KAu3Te2 (P-3m1) was studied in HSEsol, where its atomic volume equals 32.1 Å³ per atom.

NpPt2Ge2 (P21/c) was studied in DFT-r2SCAN, where its maximum on-site magnetic moment equals 3.76 μ_B, its magnetization equals 0.00 T, its absolute value of the spin polarization at EF equals 0.0 % and its energy of the lowest non-ferromagnetic order relative to the ferromagnetic state equals -14 meV per magnetic atom.

Within DFT-HSE06, LiPF₆ (lithium hexafluorophosphate) (R3) is found to have a computed lowest direct bandgap of 10.76 eV.

the iron ruthenium rhodium germanide FeRuRhGe (F4̄3m) was studied in DFT-r2SCAN, where its maximum on-site magnetic moment equals 3.32 μ_B, its magnetization equals 1.01 T, its absolute value of the spin polarization at EF equals 43 % and its energy of the lowest non-ferromagnetic order relative to the ferromagnetic state equals 146.6 meV per magnetic atom.